Computed values

gallium mononitride, Mo interstitial ($\mathrm{Mo_{i}}$), charge +1, spin 1/2, about C3v symmetry, nucleus: Ga with 4 N at 1.93 to 1.96 Å, 3.85 Å from the atom with the most spin, mean of 3 alike by DD-PBE0 on HSE06 geometries → ⁶⁹Ga quadrupole coupling constant 6.69 MHz, local spin population from Voronoi analysis 0.002 electrons